Within PBE, the point defect N_O (1-fold site) in tetragonal perovskite lead(II) titanate (+0.5% equibiaxial strain parallel to (001), N doping level 8.33%) (remark: doubtful) is found to have a total spin magnetic moment of the cell of 0.167 Bohr magnetons and a highest spin moment of any atom of 0.068 Bohr magnetons. Within revTPSS, Hf3WO8 (P1) (remark: doubtful: it includes the strain energy of another functional's geometry) is found to have an enthalpy of formation of -2.98 eV atom⁻¹. Ta2MoSi6 (C222) was studied in PET-MAD-S 1.6 (machine-learned potential), where its Voigt–Reuss–Hill shear modulus equals 144.6 GPa, its modulus of elasticity (Hill average) equals 342.1 GPa, its Poisson's ratio from the Hill-averaged bulk and shear moduli equals 0.183, its isotropic aggregate VP equals 6.688 km s⁻¹, its transverse elastic wave velocity in the polycrystal equals 4.167 km s⁻¹ and its θD^el equals 568.9 K. Within PBE, the (10-10) surface plane of Mg3Li2Au (#164) (12.0 Å thick film) is found to have a DOS within ~0.2 eV of EF of 0.420 states/eV per atom. The (11-20) surface plane of InGaS3 (#161) (9.5 Å thick film) was studied in PBEsol, where its average distance from each atom to its closest neighbor equals 2.341 Å, its height difference between the highest and lowest nuclei in the film equals 9.421 Å and its minimum distance between any two atoms equals 2.238 Å. Within PBEsol, V substituting for Ti (site 1 of 2) in HfTi3O8 (P2/m) (1 in 6) is found to have an a of 4.629 Å, a cell parameter along the b axis of 3.023 Å, a lattice parameter c of 9.255 Å, a doped-site bond distance d_avg, averaged over the 6 nearest neighbours of 1.944 Å and a change in average atomic volume of -0.424 %. Cu2Al3 (P-3m1) was studied in optB88-vdW, where its DOS within ~0.4 eV of EF equals 0.280 states/eV per atom. The (101) surface plane of Zr2Ga (#140) (10.5 Å thick film) was studied in r2SCAN (remark: doubtful: it includes the strain energy of another functional's geometry), where its surface formation energy equals 1.81 J/m^2. Within PBE+D3(BJ), the neutral point defect Va_Bi in Li5Bi (#155) (24-atom supercell) is found to have a DOS within ~0.4 eV of EF of 0.409 states/eV per atom. The (11-20) surface of wurtzite GaAs (P63mc) (10.1 Å film) was studied in RPBE, where its calculated direct gap Eg,dir equals 1.178 eV. Experimentally, bulk GaAs (zincblende, F-43m) has a band gap of 1.4 eV. Within LDA, the (100) surface of TiBrCl (P4/nmm) (11.0 Å film) is found to have an electron affinity (EA) of 3.99 eV. YGaO3 (#167) was studied in SevenNet-l3i5 (machine-learned potential), where its largest normal-mode wavenumber at the simulation cell's Brillouin-zone center equals 679.6 cm-1.